harmonic transition-state theory on RPBE//rev-vdW-DF2 predicts that the reaction Ru(C2H5)Cp(CO)2* → Ru(C2H5)(CO)2* + (Cp)* on Ru(10-15) (remark: an earlier saddle may be higher; only an estimate, as no saddle converged) has a log10 of the rate constant of the forward reaction in s⁻¹ at 200 °C of 11.0, a log10 of the rate constant of the forward reaction in s⁻¹ at 300 °C of 11.5, a log10 of the rate constant of the forward reaction in s⁻¹ at 400 °C of 11.8, a lg(k_rev/s⁻¹) at 300 °C, site-normalised, unit coverages of -7.2 and a log10 of the reactive sticking coefficient at 300 °C of -1.5.
harmonic transition-state theory on rev-vdW-DF2 predicts that the reaction MoO2I* → MoOI* + O* on Mo(110) precovered with 6.2 O per nm² (1.12 nm² cell) (remark: this method missed its lab check on clean surfaces' barriers; the layer rearranges into a higher form than its reference, and a lower one may exist) has a log10 of the rate constant of the forward reaction in s⁻¹ at 200 °C of 9.1, a log10 of the rate constant of the forward reaction in s⁻¹ at 300 °C of 9.7, a log10 of the rate constant of the forward reaction in s⁻¹ at 400 °C of 10.1 and a lg(k_rev/s⁻¹) at 300 °C, site-normalised, unit coverages of 4.3.